First-principles data

Ca4SiGeO8 [F222] by DFT-PBEsol => hole effective mass (harmonic mean over directions) 1.677 m0, polycrystalline shear modulus in the Voigt-Reuss-Hill approximation 44.15 GPa, Hill-averaged Young's modulus 115.7 GPa, largest normal-mode wavenumber at the simulation cell's Brillouin-zone center 885.9 cm⁻¹, Poisson's ratio (Hill) 0.310, longitudinal wave speed c_L in a polycrystal 6.822 km/s
Cs3KAu2P2 [Pm] by r²SCAN+D4 => hole effective mass (harmonic mean over directions) 1.292 m0
Cs2TaOCl5 [I4mm] by DFT-PBEsol => hole effective mass (harmonic mean over directions) 1.806 m0, polycrystalline shear modulus in the Voigt-Reuss-Hill approximation 6.20 GPa, Hill-averaged Young's modulus 15.74 GPa, single-crystal elastic constant C11 22.08 GPa, single-crystal elastic constant C12 5.14 GPa
Rb4Ta3NbO12 [Im-3m] by r²SCAN+D3(BJ) (remark: doubtful) => hole effective mass (harmonic mean over directions) 1.444 m0
CuAg3Br4 [P-43m] by DFT-r2SCAN => hole effective mass (harmonic mean over directions) 0.828 m0, enthalpy of mixing ΔH_mix from the F-43m end members CuBr and AgBr 2.105 meV/atom
Au2MnGeS4 [I-4] by DFT-HSE06 => hole effective mass (harmonic mean over directions) 0.746 m0, highest spin magnetic moment among all atomic sites 4.458 μ_B
Ba3CaBiTe2Br [Immm] by DFT-r2SCAN => hole effective mass (harmonic mean over directions) 0.376 m0, largest normal-mode wavenumber at the simulation cell's Brillouin-zone center 144.6 cm⁻¹
BiScS3 [P21/m] by DFT-r2SCAN => hole effective mass (harmonic mean over directions) 0.572 m0
MgZn4S4Te [R3m] by DFT-r2SCAN => hole effective mass (harmonic mean over directions) 0.330 m0
Ba3PbZr2O9 [P-3m1] by DFT-PBEsol (remark: doubtful) => hole effective mass (harmonic mean over directions) 1.200 m0
W2SnSeS4Te [Cm] by r²SCAN+rVV10 => hole effective mass (harmonic mean over directions) 0.504 m0, enthalpy of mixing ΔH_mix from the Cm end members W2SnS5Te and W2SnSe5Te 15.05 meV/atom
In2BP3 [I-4m2] by AM05 => hole effective mass (harmonic mean over directions) 0.171 m0
YSbO4 [Cmmm] by mBJ => hole effective mass (harmonic mean over directions) 2.615 m0
BaPb3F8 [Pm-3m] by SCAN (remark: doubtful) => hole effective mass (harmonic mean over directions) 3.920 m0
Be2SnSiAs4 [I-4] by vdW-DF-cx => hole effective mass (harmonic mean over directions) 0.184 m0
Sn2Pt2S4TeSe3 [Cm] by SCAN+rVV10 => hole effective mass (harmonic mean over directions) 0.729 m0
Mg2CdZn2O5 [R3m] by DFT-PBEsol => hole effective mass (harmonic mean over directions) 1.026 m0, polycrystalline shear modulus in the Voigt-Reuss-Hill approximation 35.54 GPa, Hill-averaged Young's modulus 97.25 GPa, single-crystal elastic constant C11 172.3 GPa, single-crystal elastic constant C12 103.0 GPa
BaNiF6 [R-3] by PBEsol+U (remark: doubtful) => hole effective mass (harmonic mean over directions) 3.083 m0
Rb3AgBr2 [I4/mmm] by DFT-r2SCAN (remark: doubtful) => hole effective mass (harmonic mean over directions) 0.963 m0
KVBrCl5 [Imm2] by DFT-r2SCAN => hole effective mass (harmonic mean over directions) 1.357 m0
AgAuAl2S4 [I-4] by TM (remark: doubtful) => hole effective mass (harmonic mean over directions) 1.265 m0
Ga3InS6 [R3] by DFT-r2SCAN => hole effective mass (harmonic mean over directions) 0.619 m0
CsCdTlCl6 [P312] by optB88-vdW (remark: doubtful) => hole effective mass (harmonic mean over directions) 4.098 m0
In2MnMgF6 [Fm-3m] by DFT-PBEsol (remark: doubtful) => hole effective mass (harmonic mean over directions) 6.812 m0
RbZn2AlS4 [I-42m] by DFT-PBEsol (remark: doubtful) => hole effective mass (harmonic mean over directions) 1.692 m0
AlInSi2S6 [Cm] by rVV10 => hole effective mass (harmonic mean over directions) 1.075 m0, polycrystalline shear modulus in the Voigt-Reuss-Hill approximation 20.83 GPa, Hill-averaged Young's modulus 51.92 GPa, largest normal-mode wavenumber at the simulation cell's Brillouin-zone center 555.7 cm⁻¹, Poisson's ratio (Hill) 0.246
KCdBiCl6 [P312] by EV93 (remark: doubtful) => hole effective mass (harmonic mean over directions) 6.008 m0
NaLiBeS2 [Ima2] by optB88-vdW (remark: doubtful) => hole effective mass (harmonic mean over directions) 1.138 m0
BaSrSTe [R3m] by DFT-PBEsol => hole effective mass (harmonic mean over directions) 0.443 m0, polycrystalline shear modulus in the Voigt-Reuss-Hill approximation 23.47 GPa, Hill-averaged Young's modulus 58.97 GPa, single-crystal elastic constant C11 68.25 GPa, single-crystal elastic constant C12 22.67 GPa
BaTe3 [Cmcm] by mTASK => hole effective mass (harmonic mean over directions) 0.532 m0
YCuSTe [R-3m] by BEEF-vdW => hole effective mass (harmonic mean over directions) 0.603 m0
CoAg3C6As6 [P-31m] by MGGAC (remark: doubtful) => hole effective mass (harmonic mean over directions) 1.512 m0